Q: What does hybrid DFT (HSE06) give for Fe3 Ni2 (space group P4/mmm)?
A: The D(E) averaged from about 0.2 eV below to about 0.2 eV above EF is 0.444 states/eV per atom, the spin polarization near EF is -58.26 % and the maximum local spin moment is 3.208 Bohr magnetons.
As measured, Fe0.6Ni0.4 (alloy, Fm-3m) has an ordered moment of 2.44 μB (polycrystal, for Fe, 298 K, disordered, neutron scattering).

Q: What does r2SCAN+rVV10 give for C2 N2 Nb3 V1 (space group P3m1)?
A: The D(E) averaged from about 0.2 eV below to about 0.2 eV above EF is 0.567 states/eV per atom.

Task: estimate the DFT (PBEsol) result for Nb3Ni4 (space group I4/mmm) (on the lattice of Nb3Pt4).
Answer: D(E) averaged from about 0.2 eV below to about 0.2 eV above EF 0.756 states/eV per atom

Task: estimate the DFT (PBEsol) result for Co3 Fe3 Pt2 (space group Fmmm).
Answer: D(E) averaged from about 0.2 eV below to about 0.2 eV above EF 1.004 states/eV per atom, spin polarization near EF -44.04 % and maximum local spin moment 2.711 Bohr magnetons

Q: What does AM05 give for Mo6 Nb2 Ta1 (space group C2/m) (-1.5% strain applied along the [100] axis)?
A: The D(E) averaged from about 0.2 eV below to about 0.2 eV above EF is 0.503 states/eV per atom.

Q: What does TM give for Co7Ir (space group I4/mmm)?
A: The D(E) averaged from about 0.2 eV below to about 0.2 eV above EF is 1.173 states/eV per atom, the spin polarization near EF is -78.56 % and the maximum local spin moment is 1.879 Bohr magnetons.

Q: What does DFT (r2SCAN) give for Cu2 In1 Zr5 (space group I4/mmm) (in the Zr₅Cu₂Al lattice)?
A: The D(E) averaged from about 0.2 eV below to about 0.2 eV above EF is 0.799 states/eV per atom.

Task: estimate the HSEsol result for Se6 Ta1 Ti2 (space group C2/m) (-3.6% biaxial strain parallel to (001), zero out-of-plane strain).
Answer: D(E) averaged from about 0.2 eV below to about 0.2 eV above EF 0.296 states/eV per atom